Calculated properties

DFT (PBE) run on Pt2PdSi3 (P4mm) (remark: doubtful: it includes the strain energy of another functional's geometry) finished: formation energy = -0.5 eV atom⁻¹
r2SCAN+D3(BJ)-ATM run on Cd3MgZn2O6 (P31m) finished: formation energy = -1.6 eV atom⁻¹
PET-OMat-S (machine-learned potential) run on V4S3Se2Te3 (P3m1) (remark: doubtful: it includes the strain energy of another functional's geometry) finished: formation energy = -0.6 eV atom⁻¹
WC run on TiVO4 (Pmn21) (remark: doubtful: it includes the strain energy of another functional's geometry) finished: formation energy = -2.8 eV atom⁻¹
DFT (LDA) run on Ge2In2O5 (P-3m1) finished: formation energy = -1.3 eV atom⁻¹
revPBE run on Mo5Si3 (P63/mcm) (remark: doubtful: it includes the strain energy of another functional's geometry) finished: formation energy = -0.3 eV atom⁻¹; vs measured: Mo5Si3 (I4/mcm): formation enthalpy = -309.62 kJ/mol (298 K)
DFT (PBE) run on Ga4Fe2CrV9 (Pm) finished: formation energy = -0.2 eV atom⁻¹
DFT (PBE) run on MoCu2Li2S4 (I-42m) finished: formation energy = -0.5 eV atom⁻¹